YbAgSe2 (space group P212121, #19), Pb replacing Ag, substituted fraction x = 1/8 by r2SCAN meta-GGA (remark: doubtful: two programs disagree under PBEsol) → substitution energy E_sub -0.81 eV